{"formula": "AuBiCl4", "sg": "C2/m", "xc": "PBE+rVV10L", "computed smallest valence-to-conduction band gap at the same k-point [eV]": 1.057}